Simulation summary

compound, system, theory, remark, result
amorphous Al2O3 with 7.2 OH per nm², "reaction Mo(C6H6)2 → Mo(C6H6)* + C6H6 at a full inhibitor layer of acetylacetone (enol) (bound by Hacac + OH* → C5H7O2* + H2O; 3.6 per nm²), less one molecule per cell,, 1.11 nm² cell, gas at 10 Pa", transition-state theory on HSE06-D3(BJ)//r2SCAN+rVV10, "not checked against measurements; a lower path may exist; from a constrained structure, not a true saddle; one patch of a glass that a learned potential made; the constraint may raise the top; the slab has a lower form; the true top may be higher; with estimated vibrations", "log k (base 10, k in s⁻¹) for the surface reaction from the adsorbed state at 250 °C -11.7"
amorphous SiO2 with 4.1 OH per nm², "reaction O-H* + Hf(NMe2)4 → O-Hf(NMe2)3* + HNMe2 (Hf(NMe2)4 = tetrakis(dimethylamido)hafnium) at a full inhibitor layer of butanoic acid (bound by nPrCOOH + OH* → C4H7O2* + H2O; 3.4 per nm²), less one molecule per cell,, 1.45 nm² cell, gas at 10 Pa", transition-state theory on rev-vdW-DF2//r2SCAN+rVV10, "not checked against measurements; from a constrained structure, not a true saddle; one patch of a glass that a learned potential made; the slab has a lower form; the true top may be higher; with estimated vibrations", "log k (base 10, k in s⁻¹) for the surface reaction from the adsorbed state at 250 °C 10.6"
amorphous Si3N4 with 4.3 NH2 and 4.3 NH per nm², "reaction N-H* + MoCl5 → N-MoCl4* + HCl at a full inhibitor layer of 1,2-ethanedithiol (bound by ethanedithiol + NH2* → C2H5S2* + NH3; 3.4 per nm²), 1.16 nm² cell, gas at 10 Pa", transition-state theory on HSE06-D3(BJ)//r2SCAN+rVV10, not checked against measurements; its edge-sharing tetrahedra may be unusually reactive; one patch of a glass that a learned potential made; the reference layer relaxed to a lower form; the slab has a lower form; with estimated vibrations, "log k (base 10, k in s⁻¹) for the surface reaction from the adsorbed state at 400 °C -5.5"
amorphous HfO2 with 6.7 OH/nm², "reaction O-H* + Hf(MeCp)2Me(OMe) → O-Hf(MeCp)2Me* + MeOH (Hf(MeCp)2Me(OMe) = methoxo(methyl)bis(methylcyclopentadienyl)hafnium) at a full inhibitor layer of acetylacetone (enol) (bound by Hacac + OH* → C5H7O2* + H2O; 3.3 per nm²), 1.19 nm² cell, gas at 10 Pa", transition-state theory on HSE06-D3(BJ)//r2SCAN+rVV10, "not checked against measurements; a higher saddle may lie on the way; a lower path may exist; a spectator ligand has slipped on or left its metal; a surface atom is drawn up, over an unknown barrier; an unconfirmed saddle; one patch of a glass that a learned potential made; with estimated vibrations", "log k (base 10, k in s⁻¹) for the surface reaction from the adsorbed state at 250 °C -21.0"
"hydroxylated ZrO2(-111) in the monoclinic phase, with 4.5 bridging OH/nm²", "reaction Ru(tmm)(CO)3 → Ru(tmm)(CO)2* + CO (Ru(tmm)(CO)3 = tricarbonyl(trimethylenemethane)ruthenium) at a full inhibitor layer of aniline (bound by aniline + OH* → C6H6N* + H2O; 2.3 per nm²), 1.33 nm² cell, gas at 10 Pa", transition-state theory on optB88-vdW//r2SCAN+rVV10, not checked against measurements; with estimated vibrations, "log k (base 10, k in s⁻¹) for the surface reaction from the adsorbed state at 250 °C -7.4"
clean tungsten (110) surface, "reaction MoF6 → MoF5* + F* at a full inhibitor layer of 3-hexyne (bound by hexyne → C6H9* + ½ H2; 3.4 per nm²), less one molecule per cell,, 1.48 nm² cell, gas at 10 Pa", transition-state theory on optB88-vdW//r2SCAN+rVV10, not checked against measurements; an unconfirmed saddle; with estimated vibrations, "log k (base 10, k in s⁻¹) for the surface reaction from the adsorbed state at 400 °C 11.7"